Computed values

[HSE06] fluorite calcium fluoride, Ca-site Rh (RhCa) (remark: less sure for a partly filled d or f shell; the carriers may be the host's own; a charge may not be stable; the host's gap may be too narrow): charge-state transition level (3+/2+) referenced to the VBM = 0.74 eV, charge-state transition level (3+/2+) under the CBM = 8.70 eV